Calculated properties

[PBEsol] cubic Laves phase Ni2La (remark: doubtful): electrical resistivity at 300 K = 32.0 μΩ cm
[PET-OMAD-S (machine-learned potential)] InScN2 (P-4m2, No. 115), (001) biaxial strain, ε = -1%: atomic volume = 14.7 Å3/atom